DFT results

crystal & symmetry & theory & result \\
\hline
B19 MoRh & Pmma & r2SCAN meta-GGA & elastic tensor component C44 118 GPa; elastic tensor component C55 101 GPa; elastic tensor component C66 138 GPa \\
C12H12CdI2N6 & P-1 & r2SCAN+rVV10 & elastic tensor component C44 12.0 GPa; elastic tensor component C55 6.0 GPa; elastic tensor component C66 6.7 GPa; elastic tensor component C14 -2.7 GPa; elastic tensor component C15 1.5 GPa; elastic tensor component C16 -2.3 GPa \\
La6Te3SeS2 & C2/m & r2SCAN+rVV10 & elastic tensor component C44 55.9 GPa; elastic tensor component C55 55.7 GPa; elastic tensor component C66 35.7 GPa; elastic tensor component C15 -26.9 GPa; elastic tensor component C25 27.1 GPa; elastic tensor component C35 0.0 GPa \\
Sc₄NiRu₃ & P4/mmm & r2SCAN meta-GGA & elastic tensor component C11 224 GPa; elastic tensor component C12 119 GPa; elastic tensor component C13 84.2 GPa; elastic tensor component C33 251 GPa; elastic tensor component C44 53.2 GPa; elastic tensor component C66 84.6 GPa \\
Fe2CrO5 & C2/c & r2SCAN+U & elastic tensor component C46 5.7 GPa \\
MgNb₄O₁₀ & P1 & r2SCAN meta-GGA & elastic tensor component C45 -1.9 GPa; elastic tensor component C46 6.6 GPa; elastic tensor component C56 10.3 GPa \\
Mn₃NiRh₁₂ & P4/mmm & r2SCAN meta-GGA & elastic tensor component C11 331 GPa; elastic tensor component C12 176 GPa; elastic tensor component C13 172 GPa; elastic tensor component C33 332 GPa; elastic tensor component C44 152 GPa; elastic tensor component C66 160 GPa \\
Fe7Al3 & C2/m & r2SCAN meta-GGA & elastic tensor component C44 116 GPa; elastic tensor component C55 45.8 GPa; elastic tensor component C66 99.4 GPa; elastic tensor component C15 48.5 GPa; elastic tensor component C25 13.9 GPa; elastic tensor component C35 -49.9 GPa \\